Calculated properties

* IrRuScSi in F-43m: DFT (r2SCAN) solar absorptance of an opaque sample 50 %, luminous transmittance of a 10 nm thick film 18 %, mean imaginary dielectric constant ε₂ due to interband transitions at wavelengths of 800 to 2500 nm 15
* La3Y2Ge3 in P63/mcm: DFT (r2SCAN) mean-field estimate of the ordering temperature 296 K, Curie–Weiss θ 272 K, magnon band width 879 meV
* C₆H₁₈Cl₄P₂Re in P2₁/c: r2SCAN+rVV10 effective density of states in the valence band at 300 K 6.6e+20 cm⁻³, VB1–VB2 splitting in the spin channel of the VBM 0.00 eV, splitting between the highest spin-up and highest spin-down valence states 0.76 eV
* Rb4PdP2S8 in P-1: r2SCAN+rVV10 4p orbital population per Rb atom (occupied states) 6.0, centre of gravity of the occupied Rb 4p states with respect to the top of the valence band -10.27 eV, 4d orbital population per Pd atom (occupied states) 8.9, centre of gravity of the occupied Pd 4d states with respect to the top of the valence band -2.24 eV, 3p orbital population per P atom (occupied states) 2.8, 3p orbital population per S atom (occupied states) 4.7